DFT results

Compound; Case; Functional; Remark; Ga 1s BE shift (initial state only) vs. mean Ga BE of the defect-free film [eV]; Ga 1s binding energy shift in the initial-state approximation, relative to the same atom without the defect [eV]
InGaZnO4 in a low-density amorphous state at 5.53 g/cm³; "Ga atom (bonded to 5 O; to 4 O without the defect; 3.28 Å from the defect) at an O vacancy (charge +2; the missing O was bonded to 2 Ga and 1 Zn; nearest metals Ga at 1.8 Å, Zn at 2.0 Å, Ga at 2.1 Å, Ga at 3.3 Å and Ga at 3.7 Å)"; r²SCAN; "not checked against measurements; a learned potential made the glass; without the cell's charged background, about 0.2 eV higher per unit of positive charge; with the core hole its sign may differ"; 0.22; -0.02